monoclinic Cu<sub>2</sub>InGaSe<sub>2</sub>Te<sub>2</sub> in C2 by B3LYP => calculated band gap 1.19 eV
orthorhombic MgSnPBi in I2<sub>1</sub>2<sub>1</sub>2<sub>1</sub> by r²SCAN => volume 30.3 A^3/atom
TaMoNiAl in F-43m, -0.75% uniaxial strain along [001] by HSE => density of states within about 0.2 eV of the Fermi energy 0.053 states/eV per atom
orthorhombic Sr<sub>2</sub>Cu<sub>2</sub>SnGe<sub>3</sub> in Amm2 by r²SCAN => density of states within about 0.2 eV of the Fermi energy 0.328 states/eV per atom